First-principles data

HSE06 predicts that a Ge dangling bond (backed by two Si and one Ge) with added H near the interface of SiO2 on relaxed Si0.5Ge0.5(001) (0.9 Å into the Si0.5Ge0.5 from interface 1) (remark: one site in one model; a lower structure may be missing; this method missed its lab check) has a binding energy (positive if bound) relative to interstitial H 8.6 Å into the Si0.5Ge0.5 (Fermi level at the VBM of Si0.5Ge0.5) of 2.11 eV, a binding energy (positive if bound) relative to interstitial H 8.6 Å into the Si0.5Ge0.5 (Fermi level at mid-gap of Si0.5Ge0.5) of 2.23 eV and a binding energy (positive if bound) relative to interstitial H 8.6 Å into the Si0.5Ge0.5 (Fermi level at the CBM of Si0.5Ge0.5) of 1.30 eV.